hexagonal CaSrS₂ (P6₃mc, no. 186) by HSE06 hybrid DFT → calculated minimum vertical gap between the valence and conduction bands 4.06 eV
orthorhombic rhodium(III) oxide hydroxide (Pmn2₁, no. 31) by DFT (PBEsol) → ΔHf -0.96 eV/atom
O3-ScNaO₂ by r2SCAN meta-GGA → volumetric mass density 3.56 g/cm^3, energy above the lowest-energy combination of other phases -195 meV per atom, atomisation energy per atom 5.81 eV/atom
orthorhombic PdRu₂Ti₃Sb₃ (Imm2, no. 44) by r2SCAN meta-GGA → net spin moment 0.00 Bohr magnetons per atom
monoclinic Ir₃As₂P₄ (P2₁/c, no. 14) by HSE06 hybrid DFT → calculated bandgap energy 1.17 eV
orthorhombic ScSr₂NaSe₄ (Cmmm, no. 65) by G₀W₀@r2SCAN, before the exciton → calculated Eg (G0W0, no excitonic correction) 3.46 eV
tetragonal CoFeCrGe (I-4m2, no. 119) by r2SCAN meta-GGA → rigidity modulus 91 GPa, Young's modulus 230 GPa
monoclinic RuCaSr₂O₆ (P2₁/c, no. 14) by a test of r2SCAN's magnetic order (no splitting calculated) → average altermagnetic splitting ⟨ΔE⟩ from HSE06 0.000 eV
tetragonal TiLaRbO₄ (P4/nmm, no. 129) by r2SCAN meta-GGA → rigidity modulus 43 GPa, Young's modulus 112 GPa
monoclinic bismuth manganese trioxide (C2/c, no. 15) by r2SCAN+U+rVV10 → net spin moment 0.80 Bohr magnetons per atom; vs experimental value: saturation moment per atom = 0.72 μB (monoclinic perovskite)
orthorhombic FeNaSe₂ (Pna2₁, no. 33) by r2SCAN meta-GGA → ΔHf -0.77 eV/atom
hexagonal Sn₃CuTi₃Sc₂ (P6₃/mcm, no. 193) by DFT (PBE) → volumetric mass density 6.17 g/cm^3, energy above the lowest-energy combination of other phases 78 meV per atom, atomisation energy per atom 4.51 eV/atom, DOS at the Fermi level 1.04 per eV per atom
NaMgMn2Te4 (I-4) by DFT (PBE) → volume 34.1 Å3/atom
ThPdGa (P-62m) by r2SCAN meta-GGA → volume 21.1 Å3/atom
Ru2SiSe4 (Fd-3m) by r2SCAN meta-GGA → volume 20.1 Å3/atom
tetragonal Cu₂Ir₁₃Hf₅ (P4/mmm, no. 123) by DFT (PBE) → ΔHf -0.70 eV/atom
Mn2FeO2(AsO4) (P-1) by r2SCAN+U → calculated minimum vertical gap between the valence and conduction bands 1.38 eV
tetragonal AgNa₂F₆ (P4₂/mnm, no. 136) by r2SCAN meta-GGA (remark: the magnetic order is undecided) → largest site-resolved magnetic moment 0.40 μ_B, μ0M 0.09 T, FM stabilisation energy against the most favourable competing order 0.0 meV per magnetic atom
monoclinic PaSe₂Cl (P2₁/m, no. 11) by HSE06 hybrid DFT → calculated bandgap energy 1.09 eV
olivine-type SnCa₂S₄ by r2SCAN meta-GGA → net spin moment 0.00 Bohr magnetons per atom
rhombohedral CoPbF₈ (R-3, no. 148) by r2SCAN meta-GGA → net spin moment 0.00 Bohr magnetons per atom
rhombohedral La₄Ba₂Na₂O₉ (R-3m, no. 166) by r2SCAN meta-GGA → net spin moment 0.00 Bohr magnetons per atom
hexagonal caesium tellurite (P6₃cm, no. 185) by r2SCANh → ΔHf -1.53 eV/atom
orthorhombic ScLaSe₃ (Pnma, no. 62), gap: HSE06, wavelength: 589, thickness: 500 by r2SCAN with independent particles and HSE06's gap, at 589 nm → index of refraction at λ = 589 nm (if hν is below the direct bandgap) 3.09, double refraction at 589 nm (if that is longer than the direct-gap wavelength) 0.120